With PBE+U, we obtain for Mn2Lu2O5 (Pbam, No. 55) a magnetization M of 0.00 Bohr magnetons per atom.

Calculations on GeBiSbTe4 (C2/m, No. 12) (-0.8% biaxial strain in the (001) plane) with DFT-PBEsol yield an average volume per atom of 29.4 A^3/atom.